First-principles data

Sr$_{2}$RhGa$_{6}$, (10-10) film, ~10 Å thick, indexed on the ordered crystal's axes / EV93 / work function 2.37 eV
Pt$_{4}$Ag (space group C2/m), (001) face, 12.0 Å thick film / TM / work function 5.69 eV